Calculated properties

trigonal TiTaW (P3m1), (11-20) surface, 11.3 Å film; r²SCAN; E_vac − EF 4.73 eV
NiAg2Al5 (R3m), (11-20) surface, 4.3 Å film; GGA-PBEsol (remark: doubtful: the cells may differ in a second way, such as a distortion that only some of them made, so their differences needn't come from the stated change); E_vac − EF 4.43 eV
La3In2Ge, thin (10-10)-oriented layer, about 9 Å thick (on the ordered crystal's own axes), with Ga for the outermost In; AM05; E_vac − EF 2.32 eV
iron monosilicide, thin (110)-oriented layer, about 14 Å thick; rev-vdW-DF2; E_vac − EF 5.16 eV